First-principles data

| formula | space group | system | method | integrated spin density summed over all Ge sites [electrons] | integrated spin density summed over all Sb sites [electrons] |
|---|---|---|---|---|---|
| diamond-cubic Ge | Fd-3m, no. 227 | Sb–vacancy complex (Sb_{Ge}–v_{Ge}), S = 1/2 center of roughly Cs symmetry in charge state 0, lattice constants from experiment | r2SCAN on HSE06 geometries | 0.98 | 0.01 |